Computed values

compound, symmetry, method, remark, enthalpy of mixing ΔH_mix from the R-3m end members Ba3Nb2O8 and Sr3Nb2O8 [meV per atom]
Ba2SrNb2O8, R-3m, r2SCAN, doubtful: the cell and its end members may not have kept one structure, 16.71